DFT results

Within GAM, HfTi5Ni4Zn2 (I4/mmm) (remark: doubtful: it includes the strain energy of another functional's geometry) is found to have an energy of mixing from Ti3Ni2Zn and Hf3Ni2Zn in the P4/mmm structure of -0.946 meV/atom.